Mg1 Rh1 Y1(10-10) slab in P-62m, no. 189, 18.8 Å film by optB88-vdW -> electron work function 3.2 eV